Formula	Space group	Case	Theory	Electron effective mass m* [m₀]
PbGeSi₄N₈	I-4	strained +4.5% in shear between [100] and [001]	HSE06	0.43